Calculated properties

Calculations on an oxygen vacancy defect in Pb2ZrTiO6 (I4mm) (Wyckoff 2a (0, 0, 0.45), at the chemical potential limit that most favors the defect) with r2SCAN with HSE06 band edges (remark: further charges may be stable) yield an E_f(q = +2, E_F = E_VBM) of -2.98 eV, an E_f(q = +1, E_F = E_VBM) of 0.08 eV and an E_f(q = 0, E_F = E_VBM) of 2.74 eV.
With r2SCAN+rVV10, we obtain for La4Se2Cl3 (P-3m1) an exfoliation energy of 14.0 meV Å⁻², an E_exfoliation of 24 meV/atom, an exfoliation energy for a more favorable stacking order of 15.8 meV Å⁻², a single-layer electronic density of states at the Fermi energy of 0.45 per eV per atom and a monolayer work function of 3.67 eV.
Calculations on a silicon substitutional on aluminum in CuHg2AlSe4 (I-4) (at the defect's most favorable μ limit) with r2SCAN+rVV10 with HSE06 band edges yield a defect formation enthalpy with the Fermi energy at midgap of -0.02 eV.
With r2SCAN+U, we obtain for double perovskite Mn2CrSbO6(101) surface (O-terminated, with O and O beneath) a magnetization integrated within the sphere around each topmost Mn atom of 3.19 μ_B and a magnetization integrated within the sphere around each topmost Cr atom of 2.28 μ_B.
With r²SCAN, we obtain for a neutral sodium vacancy defect in NaLa(SO4)2 (P-1) (in the sodium-rich limit) an energy of formation with atoms fixed at their unrelaxed positions of 6.26 eV and a total magnetic moment change ΔM of 1 μ_B.
With r²SCAN, we obtain for YGa2(10-11) surface (P6/mmm) (Ga-terminated, with Y beneath) a change in distance of the outermost Ga atoms from the slab midplane on relaxation of -0.08 Å.
Calculations on a neutral zinc vacancy defect in ordered Mg0.125Zn0.875O (Cm) (2a site (0.58, 0, 0.67), Zn-rich conditions) with r²SCAN yield an energy of formation with atoms fixed at their unrelaxed positions of 6.73 eV and a total magnetic moment change ΔM of 2 μ_B.
With r2SCAN with HSE06 band edges, we obtain for a cerium substitutional on tin in MgSn2O3 (Pnma) (4c site (0.36, 0.25, 0.83), most favorable growth conditions for this defect) a defect formation enthalpy with the Fermi energy at midgap of 2.06 eV.
Calculations on a magnesium substitutional on gallium in K2LiGaF6 (Fm-3m) with r2SCAN with HSE06 band edges (remark: further charges may be stable) yield a luminescence band width at room temperature for capture of an electron by the defect with charge 0 of 1.02 eV.
Calculations on a pair made of a nitrogen substitutional on oxygen and hydrogen at an interstitial site in monoclinic ZrO2 with HSE06 yield a (2+/0) charge transition level above the VBM of 1.73 eV, a (2+/0) charge transition level below the CBM of 3.47 eV, a (0/2-) charge transition level above the VBM of 4.47 eV and a (0/2-) charge transition level below the CBM of 0.74 eV.
With r2SCAN+rVV10 with HSE06 band edges, we obtain for C on As's site in Sr3SnAs4 (Pnma) (site 8d at 0.13 0.53 0.96, in the growth that favours it most) a defect formation enthalpy with the Fermi energy at midgap of 3.25 eV.
Calculations on SrZn4Ge3(102) surface (P4/mmm) (Zn-terminated, with Ge beneath) with r²SCAN yield a work function φ of 4.05 eV.
Calculations on Ba vacancy in Ba2Hf3O8 (C2/m) with r2SCAN with HSE06 band edges yield a no-phonon line energy for electron trapping by the defect in charge state -1 of 4.16 eV, a Franck–Condon shift for electron capture at charge -1 of 1.50 eV, an average phonon energy for electron capture in charge state -1 of 49 meV, a Huang–Rhys factor S (lower bound, electron capture, q = -1) of 30.8, a classical activation energy for non-radiative electron capture by a centre of charge -1 of 1.17 eV and a luminescence peak if a centre of charge -1 captures an electron radiatively of 2.65 eV.
With r²SCAN, we obtain for LaErS3(001) surface (P2_1/m) (S-terminated, with Er beneath, from the bulk band edges) (remark: 4f levels left out) an E_vac − E_VBM of 5.35 eV.
Calculations on a nitrogen vacancy defect in Sr3GaN3 (P6_3/m) (at the defect's most favorable μ limit) with r2SCAN with HSE06 band edges (remark: further charges may be stable) yield a defect formation enthalpy with the Fermi energy at midgap of -0.51 eV.
With r2SCAN+rVV10, we obtain for LiUBr4 (C2/m) a volume per atom of 31.0 Å^3/atom.
With r²SCAN, we obtain for gamma-Sr3WO6 an energy above the ground-state hull of 0.0 meV/atom, a cohesive energy of 6.03 eV/atom, a crystal density of 6.29 g/cm3 and a ΔH_f (incl. SOC) of -2.988 eV/atom.
With r²SCAN, we obtain for the (001) surface of Ti3Sn (Cmcm) (ending in Ti3Sn over Ti3Sn) a surface energy per unit area of 1.63 J/m2.
Calculations on fluorine hopping between interstitial positions in BeO (wurtzite, q=+1) with RPA+ on r2SCAN's orbitals (remark: At the highest saddle the closed shell isn't the lowest electronic state; this method missed its lab check) yield an activation energy for 3D migration of 2.56 eV.
With HSE06, we obtain for a pair made of a hafnium vacancy defect and an oxygen vacancy defect in polar orthorhombic HfO2 (Pca2_1) (remark: the host may rearrange around v_Hf–v_O(+1)) a spin magnetic moment in the +1 charge state of 1 μ_B.
With r2SCAN with HSE06 band edges, we obtain for a zinc vacancy defect in KZn2(BO3)Cl2 (R32) (remark: further charges may be stable) a no-phonon line energy for electron trapping by the defect in charge state -1 of 2.90 eV, a Franck–Condon shift for electron capture at charge -1 of 1.91 eV, an average phonon energy for electron capture in charge state -1 of 51 meV, a classical activation energy for non-radiative electron capture by a centre of charge -1 of 0.13 eV, a luminescence peak if a centre of charge -1 captures an electron radiatively of 0.98 eV and a luminescence band width at room temperature for capture of an electron by the defect with charge -1 of 0.84 eV.
Calculations on an arsenic substitutional on nitrogen in α-Si3N4 (on the 6c site with fractional coordinates (0.0, 0.69, 0.04)) with r2SCAN with HSE06 band edges (remark: further charges may be stable) yield a N_unpaired (q = +4) of 0.00, a N_unpaired (q = +2) of 0.00, a N_unpaired (q = +1) of 1, a N_unpaired (q = 0) of 0.00, a N_unpaired (q = -2) of 0.00 and a N_unpaired (q = -3) of 1.
With r2SCAN+U, we obtain for Co2(TeO3)F2(010) surface (Pnma) (terminated by half a layer of TeO, with O beneath) a magnetization integrated within the sphere around each topmost Co atom of 2.56 μ_B.
With r2SCAN with HSE06 band edges, we obtain for a zirconium substitutional on lanthanum in La2MgTiO6 (P2_1/c) (remark: further charges may be stable) a (+/0) charge transition level above the VBM of 3.96 eV and a (+/0) charge transition level below the CBM of 0.98 eV.